Computed values

Compound, Space group, Method, Remark, Energy of formation [eV per atom]
triclinic BeCdSn₄Zn₂Te₈, No. 2, PBEsol, -, -0.18
cubic ordered Sr₃Al₀.₅In₀.₅O, No. 225, SevenNet-l3i5 (machine-learned potential), -, -1.26
PtAuGa2, Pmc21, HSE06, doubtful: it includes the strain energy of another functional's geometry, -0.54
orthorhombic Mg₂ZrIr₃, No. 65, r2SCAN, -, -0.70